DFT results

With rev-vdW-DF2, we obtain for the band of the W-O stretch of O bonded to Hf and W (one mode per cell) at the reacting site after the step HfCl4 → HfCl3* + Cl* on bare (001) surface of monoclinic WO3 (in-plane cell area of 1.1 nm²) (remark: not checked against measurements; the product may have lower forms) an IR intensity per cell with the field normal to the surface of 81 km/mol.
Calculations on an O atom (bonded to 3 In and 1 Zn; 3.08 Å from the defect) at an O vacancy (charge 0; the missing O was bonded to 1 In and 2 Zn; nearest metals Zn at 1.6 Å, Zn at 1.6 Å, In at 2.1 Å, Zn at 2.8 Å and In at 3.0 Å) in amorphous multicomponent oxide with In, Ga and Zn cations in a mole ratio of 1:1:2 with LAK on r2SCAN geometries (remark: such values missed their lab check; a learned potential made the glass) yield a ¹⁷O C_Q of 1.24 MHz.
With r2SCAN+rVV10, we obtain for an unsupported 6-cation-layer slab model of the rutile (P42/mnm) SnO2 (100) surface (2×1 in-plane cell, 1 excess O bonded as peroxide on each of the two surfaces per 30 Å²) (remark: not checked against measurements; rough) a triplet energy relative to the singlet of 2.6 eV.
With HSE, we obtain for a Zn substitutional on Ge (ZnGe) in rutile GeO2 (P42/mnm, No. 136) (charge 0, spin 1, about Cs symmetry, nucleus: O with 2 Ge at 1.82 to 1.87 Å and 1 Zn at 1.94 Å, 2.52 Å from the atom with the most spin) a smallest-magnitude principal value of the ¹⁷O hyperfine tensor of -2.68 MHz, an intermediate-magnitude principal value of the ¹⁷O hyperfine tensor of -3.72 MHz, a ¹⁷O principal hyperfine coupling constant (largest in magnitude) of -38.8 MHz and a core-polarization contribution to the ¹⁷O isotropic hyperfine coupling constant of 10.3 MHz.
With RPBE ΔSCF on r2SCAN+rVV10 geometries, we obtain for a Cl atom (in Cl4Mo; bonded to Mo) of the adsorbed product of the step MoCl5 → MoCl4* + Cl* on bare Ir(111) surface (adsorbate coverage of 0.98 per nm²) (remark: not checked against measurements; the product may have lower forms) a ΔBE(Cl 2p3/2) vs. Cl bonded to H in HCl(g) (adsorbate-free surface work function Φ added) of -4.16 eV.
Calculations on the reaction ZrF4* + Al* → ZrF3* + AlF* on Al-terminated D023-ZrAl3(110) with RPBE//rev-vdW-DF2 (remark: this method puts whole depositions too far uphill) yield an energy of reaction with all species adsorbed separately of 0.69 eV.
Calculations on IrAl3 (P63/mmc, No. 194) (structure type Na3As, shear plane (0001), shear direction [-12-10], other σ_ij = 0) with RPBE yield a Cauchy shear stress at 1.4% shear strain of 0.68 GPa, a Cauchy shear stress at 3.5% shear strain of 1.69 GPa, a Cauchy shear stress at 7% shear strain of 3.28 GPa, a Cauchy shear stress at 10.5% shear strain of 4.77 GPa, a Cauchy shear stress at 14% shear strain of 6.19 GPa and a Cauchy shear stress at 17.5% shear strain of 7.12 GPa.
Calculations on a shorted capacitor of polar (Pca21) HfO2 (001) between C-ended TiC(111) electrodes (8 cation planes thick, rock-salt TiC strained to fit the film, single domain, polarization counted from cubic fluorite, planes counted from the interface that the polarization points away from) with r2SCAN+rVV10 (remark: not checked against measurements; an electrode reconstructed; an interface reacted) yield a Fermi-level density of states of cation layer 7 of 0.0056 per eV per cation and a Fermi-level density of states of cation layer 8 of 0.10 per eV per cation.
Calculations on Ti substituting for Si at the coincidence interface of tetragonal WSi2(110) with N-terminated TiN(111) (most stable site, one solute atom per 0.71 nm², matched at 4:9 surface cells, rotated by 0.2°, TiN strained by 1.2% and 0.4%) with r²SCAN (remark: an idealized interface, with no sites tried inside the TiN) yield a d_min(Ti-N) at the Ti solute of 1.98 Å, a d_min(Ti-Si) at the Ti solute of 2.53 Å, a Bader charge on the Ti solute atom of 1.66 e and a Ti solute Voronoi volume of 13.7 Å3.
Calculations on the etch step (*Si)SiF3 + H2O(g) → *SiH + SiF3(OH)(g) (H2O breaking the last Si-Si back bond; once the site has reacted with 2 F2) on (110)-oriented silicon in which every top surface atom carries one F atom (simulation cell of 1.25 nm²) with r2SCAN+rVV10 yield a Si-O distance at the transition state (a bond that the reaction forms) of 1.76 Å, a Si-H distance at the transition state (a bond that the reaction forms) of 3.89 Å, an oxygen–hydrogen separation in the transition state for the bond that breaks of 0.99 Å and a scissile Si–Si bond length in the transition-state geometry of 3.04 Å.
Calculations on a gain peak (mostly the rock of CH3 bonded to N) in the infrared difference spectrum (after less before, reacting groups only, field normal to the surface, 20 cm-1 line width) of the step SiMe3(NMe2) → SiMe3* + NMe2* on pristine Mo(110) (in-plane cell area of 1.1 nm²) with r2SCAN+rVV10 (remark: not checked against measurements; the product may have lower forms) yield an increase in infrared intensity per cell (equivalent single line of the same height) of 3.8 km/mol.
With RPBE on r2SCAN geometries, we obtain for Li diffusion via vacancies in Re (P63/mmc, No. 194) (on the Re sublattice, in a pair with one Re vacancy) (remark: not checked against measurements) a migration energy for three-dimensional diffusion of 1.61 eV, a highest saddle-point energy for solute jumps, relative to the most stable solute–vacancy pair of 0.84 eV and a binding energy of the solute–vacancy pair (positive values mean binding) of 0.15 eV.
With r2SCAN+rVV10, we obtain for a rearranged form of bare β-Si3N4(0001), after replacing 2.7 N per nm² by 3 Br each (1.50 nm² cell) (remark: a rebuilt layer, which a real surface needn't reach; from a provisional projection) an avg. ICOHP(Si–N) before modification (intact back bonds, lifted surface Si bound to 3 added Br) of -8.60 eV and a mean ICOHP after surface treatment for the intact silicon–nitrogen back bonds of a lifted surface Si attached to 3 added Br of -7.97 eV.
Calculations on interstitial Fe (Fe_i) in ZrO2 (Pca21, No. 29) with HSE yield a distance between Fe and its nearest neighbor O in the -2 charge state of 2.09 Å.
With r2SCAN on HSE06 geometries, we obtain for Ca on Hf's site next to Ti on Hf's site in monoclinic HfO2 (P21/c) (charge -1, spin 1/2, about C1 symmetry, nucleus: Hf with 7 O at 1.98 to 2.30 Å, 2.18 Å from the atom with the most spin) (remark: this charge is never the stable one) a N↑ − N↓ in the atom's Voronoi cell of -0.013 electrons.
With r²SCAN, we obtain for an O atom (bonded to 2 Ga and 2 Zn; 3.82 Å from the defect) at an O vacancy holding one H (charge +1; as H on metal; the missing O was bonded to 2 Ga and 1 Zn; nearest metals Ga at 1.8 Å, Ga at 1.9 Å, Zn at 2.6 Å, Zn at 2.9 Å and Ga at 3.3 Å) in amorphous Ga-Zn oxide (Ga:Zn = 1:1) (remark: such values missed their lab check; a learned potential made the glass; the sign means little, as η is near 1) a ¹⁷O C_Q of 2.04 MHz and a quadrupole asymmetry parameter η of 0.91.
With r2SCAN+rVV10, we obtain for an isolated Mo adatom on Al(111) with 25% Ge in the top layer (remark: the adatom is metastable, as it's lower once it enters or rearranges the surface; functionals disagree on its spin; the added element's arrangement is assumed) a minimum adatom–Ge distance in the ground-state adsorption geometry of 2.38 Å, a vertical adatom height in the most favourable adsorption site, referenced to the clean surface's outermost atom of 1.40 Å and a size of the adatom's Hirshfeld spin moment at its lowest-energy binding site of 1.79 Bohr magnetons.
Calculations on a Si atom (bonded to 3 O at 1.53 to 1.56 Å; 2.0 Å from the defect's centre; 5.8 Å into the amorphous SiO2 from the interface) at an O vacancy (charge +2; 5.8 Å into the amorphous SiO2 from the interface) in a stack of o-Hf0.5Zr0.5O2(100) on a-SiO2 with HSE06 ΔSCF (remark: atoms' shifts narrowly missed their lab check; one small model of the interface; the alloy is an ordered stand-in; the frozen core made Si's shifts 12% too large in test molecules) yield a Si 2p CLS vs. the same atom with the defect absent of 3.06 eV.
Calculations on interstitial Pt in 4H-SiC (P63mc) (4H polytype, charge +2) with r²SCAN (remark: such values missed their lab check; the frozen core may make Si's shifts 10 to 20% too large) yield an average change in silicon 2p binding energy from its perfect-crystal value for 2 atoms 2.2 Å from the defect center (initial-state approximation) of 1.36 eV, an initial-state Si 2p core-level binding-energy shift relative to the perfect crystal (single atom 2.5 Å from the defect center, lower value of the 2 inequivalent sites at that distance) of 0.70 eV, an initial-state Si 2p core-level binding energy shift relative to the pristine crystal for an atom 2.5 Å from the defect center (higher value of 2 inequivalent site types at that distance) of 1.37 eV, an average change in silicon 2p binding energy from its perfect-crystal value for 2 atoms 2.8 Å from the defect center (initial-state approximation) of 0.89 eV and an initial-state Si 2p core-level shift ΔE_B with respect to the perfect crystal for the atom at 3.2 Å from the defect centre of 0.96 eV.
With optB86b-vdW on r2SCAN geometries, we obtain for Ir on Ti's site in TiSi2 (Fddd) (remark: not checked against measurements) an Ir impurity formation energy, referenced to bulk Ir and bulk Ti of 0.75 eV.
With r²SCAN, we obtain for a Zn atom (with a share of the trapped electrons; neighbours O at 1.98, 2.17 and 2.20 Å; nearest metal In at 2.58 Å; 1.57 Å from the defect) at an O vacancy with one H 3.0 Å away (charge -1; as H on metal; the missing O was bonded to 1 In, 1 Ga and 1 Zn; the metals nearest to the vacant site are Zn at 1.6 Å, In at 2.0 Å, Ga at 2.5 Å, Zn at 3.1 Å and Zn at 3.5 Å) in amorphous InGaZnO4 (cooled at 270 K/ps) (remark: not checked against measurements; a learned potential made the glass; it may ionize in a larger cell; metals trap two of the electrons, and in HSE06 such forms are almost never as stable as charge +1; includes a lasting rearrangement of the glass; without the cell's charged background, about 0.2 eV higher per unit of positive charge; with the core hole its sign may differ) a Zn 1s BE shift (initial state only) vs. mean Zn BE of the defect-free film of 0.67 eV and an initial-state Zn 1s core-level binding energy shift relative to the same atom in the defect-free structure of 0.59 eV.
Calculations on a C atom (bonded to 3 H and Hf, and to Si of the surface) of intact adsorbed HfCp2Me2 on dried amorphous SiO2, with strained, exposed Si and 1.4 free OH per nm² (coverage 0.69 per nm²) with r2SCAN+rVV10 (remark: one small patch, and a learned potential made the glass; the surface is metastable, as it has a lower form; partly dissociated, with a bond stretched by over 18%; at best metastable, as a reacted form is lower) yield a minimum C–H bond length of 1.09 Å, a d_max(C–H) of 1.11 Å, a C-Hf bond distance of 2.45 Å, a d(C–Si_surf) of 1.93 Å and a Δz above the uppermost heavy atom of the adsorbate-free surface of 0.3 Å.
Calculations on a Ga atom (bonded to 4 O and 1 H; to 4 O without the defect; 2.11 Å from the defect) at an O vacancy holding one H (charge -1; as H on metal; the missing O was bonded to 1 In and 2 Ga; nearest metals Ga at 1.3 Å, Ga at 1.8 Å, In at 2.4 Å, Ga at 3.1 Å and Ga at 3.6 Å) in amorphous In-Ga-O with In:Ga = 1:5 with r²SCAN (remark: such values missed their lab check; a learned potential made the glass; the structure isn't a minimum in HSE06; it may ionize in a larger cell; metals trap two of the electrons, and in HSE06 such forms are almost never as stable as charge +1) yield a ⁷¹Ga quadrupolar coupling constant C_Q of -17.4 MHz and a quadrupole asymmetry parameter η of 0.61.
Calculations on a Si atom (in H2ISi; bonded to 2 H and I, and to As of the surface) of reacted SiH2I2 (split into H2ISi (on As) and I (on Ga)) on GaAs(110) (clean surface) (adsorbate coverage of 0.74 per nm²) with HSE06 ΔSCF on r2SCAN+rVV10 geometries (remark: not checked against measurements; other products may be lower) yield a Si 2p3/2 CLS (reference: Si bonded to 2 H and 2 I in SiH2I2 gas) of -1.86 eV.
With rev-vdW-DF2//r2SCAN+rVV10, we obtain for the ligand transfer F* + BBr3 → Br* + BFBr2, which hands Br to a top Zn atom (originally bonded to 5 F) on ZnF2 surface with (110) orientation (surface area of 1.65 nm² per cell) (remark: r2SCAN+rVV10 missed its lab check on barriers; a higher saddle may lie on the way; a lower path may exist; a more strongly bound state lies off this path; the product has a lower form) an effective activation energy E_a,eff (largest uphill climb from any state to a later one, desorption included) of 0.67 eV.
With ωB97M-V//r2SCAN+rVV10, we obtain for the ligand transfer F* + SiCl(CH3)3 → Cl* + SiF(CH3)3, which hands Cl to a top Al atom (originally bonded to 5 F) on α-AlF3(01-12) at its fivefold-coordinated site (surface area of 1.92 nm² per cell) (remark: not checked against measurements; the ligand ends on another atom) a ΔE (most strongly bound state found → separated products) of 1.81 eV.
Calculations on an O atom (bonded to 4 In; 3.65 Å from the defect) at an O vacancy (charge 0; the missing O was bonded to 2 In and 2 Ga; nearest metals Ga at 1.6 Å, In at 2.1 Å, Ga at 2.2 Å, In at 2.4 Å and Ga at 3.4 Å) in amorphous In-Ga-O with In:Ga = 2:1 with HSE06 on r2SCAN geometries (remark: such values missed their lab check; a learned potential made the glass; the structure isn't a minimum in HSE06; the sign means little, as η is near 1) yield a ¹⁷O C_Q of -2.52 MHz.
Calculations on the reaction CH3OH* → CH3O* + H* on Ru(10-15) precovered with 2.4 Me-amd per nm² (1.69 nm² cell, Me-amd: N,N'-dimethylacetamidinate) with optB88-vdW//rev-vdW-DF2 (remark: the same calculation in rev-vdW-DF2 missed its lab check on clean surfaces' barriers; any barrier to entering the layer is left out) yield an apparent activation energy relative to the gas-phase reactant of -0.12 eV.
With r²SCAN, we obtain for a Zn atom (bonded to 4 O; 3.36 Å from the defect) at interstitial H (charge -1; as H on metal; nearest metals Ga at 1.8 Å, In at 1.9 Å, Ga at 3.1 Å, Ga at 3.3 Å and Ga at 3.3 Å) in amorphous multicomponent oxide with In, Ga and Zn cations in a mole ratio of 1:3:2 (remark: not checked against measurements; a learned potential made the glass; usually not the lowest form at this charge; includes a lasting rearrangement of the glass; without the cell's charged background, about 0.2 eV higher per unit of positive charge; with the core hole its sign may differ) a Zn 1s BE shift (initial state only) vs. mean Zn BE of the defect-free film of 0.29 eV and an initial-state Zn 1s core-level binding energy shift relative to the same atom in the defect-free structure of -0.04 eV.
With harmonic transition-state theory on r2SCAN+rVV10//rev-vdW-DF2, we obtain for N(CH3)3 transfer from adsorbed AlH2(N(CH3)3) to the Al-terminated Ni2Al3(10-11) surface (leaving adsorbed AlH2) (remark: the same calculation in rev-vdW-DF2 missed its lab check on barriers; only an estimate, as no saddle converged) a 200 °C forward rate constant, log10(k/s⁻¹) of 5.2, a 300 °C forward rate constant, log10(k/s⁻¹) of 6.8, a 400 °C forward rate constant, log10(k/s⁻¹) of 7.9 and a log10 of the reverse rate constant in s⁻¹ at 300 °C, per site at unit coverages of 6.6.
With HSE, we obtain for an Os substitutional on Ga (OsGa) in wurtzite GaN (charge 0, spin 1/2, about Cs symmetry, nucleus: Ga with 4 N at 1.92 to 1.95 Å, 3.36 Å from the atom with the most spin, mean of 2 alike) (remark: the isotropic part lacks core polarization) a gallium-69 contact hyperfine constant of 113 MHz and a ⁶⁹Ga anisotropic hyperfine parameter b (A∥ = a + 2b) of 4.99 MHz.
With LDA, we obtain for polar orthorhombic (Pca21) ZrO2 with La on 12.5% of the cation sites and W on 6.25% of the cation sites (stress-free, one quasi-random Zr26La4W2O64 cell, uniform polarization reversal through the tetragonal structure) (remark: not checked against measurements; the tetragonal structure is distorted) a ΔE(reversed − initial), same dopant site occupancy of -4.4 meV per formula unit and a c-axis spontaneous polarization, half the polarization change on switching of 47.3 μC/cm².